Q: What does r2SCAN+rVV10 give for a Xe atom (in FXe; bonded to F, and to O of the surface) of reacted XeF2 (split into FXe (on O) and F (on In)) on In2O3(111) (bixbyite, clean surface) (coverage 0.56 per nm²) (remark: other products may be lower)?
A: The d(Xe–F) is 2.02 Å, the d(Xe–O_surf) is 2.10 Å and the z coordinate relative to the highest non-hydrogen atom of the slab without adsorbate is 2.2 Å.